DFT results

Crystal	Case	Functional	Remark	Result
clean Si(001)-(2×1) surface with As as the topmost atomic layer	neutral In atom on Si's site, 2.36 nm² cell	r²SCAN+rVV10	this method missed its lab check	second-layer (first subsurface layer) segregation energy, referenced to the ninth layer, negative if favourable -0.88 eV; E_seg(9→3), inter-row site, negative = favourable -0.56 eV; layer-9-to-layer-4 segregation energy, inter-row position, negative values favour segregation -0.33 eV; E_seg(9→4), site below a dimer row, negative = favourable 0.28 eV; ΔE_seg (L9 → L6), <0 favourable -0.04 eV
clean Si(001)-(2×1) surface with Sb as the topmost atomic layer	neutral N atom on Si's site, 2.36 nm² cell	rev-vdW-DF2//r²SCAN+rVV10	r2SCAN+rVV10 missed its lab check; includes a rearrangement of the surface	second-layer (first subsurface layer) segregation energy, referenced to the ninth layer, negative if favourable -0.51 eV; E_seg(9→3), inter-row site, negative = favourable 0.10 eV; ΔE(9→3) under a dimer row, negative when favorable -0.44 eV; layer-9-to-layer-4 segregation energy, inter-row position, negative values favour segregation 0.03 eV; E_seg(9→4), site below a dimer row, negative = favourable -0.27 eV; ΔE_seg (L9 → L6), <0 favourable -0.01 eV
clean Si(001)-(2×1) surface with Ge as the topmost atomic layer	neutral Pb atom on Si's site, 2.36 nm² cell	rev-vdW-DF2//r²SCAN+rVV10	r2SCAN+rVV10 missed its lab check	second-layer (first subsurface layer) segregation energy, referenced to the ninth layer, negative if favourable -0.73 eV; E_seg(9→3), inter-row site, negative = favourable -0.35 eV; ΔE(9→3) under a dimer row, negative when favorable -0.35 eV; layer-9-to-layer-4 segregation energy, inter-row position, negative values favour segregation -0.25 eV; E_seg(9→4), site below a dimer row, negative = favourable -0.06 eV; ΔE_seg (L9 → L6), <0 favourable -0.04 eV
adsorbate-free Si(001)-(2×1) strained biaxially by +1.5% in the surface plane	neutral N atom on Si's site, 2.44 nm² cell	HSE06-D3(BJ)//r²SCAN+rVV10	r2SCAN+rVV10 missed its lab check; includes a rearrangement of the surface; its electronic state is in doubt; the dopant has lost some of that site's bonds	second-layer (first subsurface layer) segregation energy, referenced to the ninth layer, negative if favourable -0.89 eV
clean Si(001)-2×1, with its top layer of Ge	neutral N atom on Si's site, 2.36 nm² cell	r²SCAN+rVV10	this method missed its lab check; includes a rearrangement of the surface	second-layer (first subsurface layer) segregation energy, referenced to the ninth layer, negative if favourable -1.02 eV; E_seg(9→3), inter-row site, negative = favourable -0.03 eV; ΔE(9→3) under a dimer row, negative when favorable -1.18 eV; layer-9-to-layer-4 segregation energy, inter-row position, negative values favour segregation -0.08 eV; E_seg(9→4), site below a dimer row, negative = favourable -1.31 eV; ΔE_seg (L9 → L6), <0 favourable -0.05 eV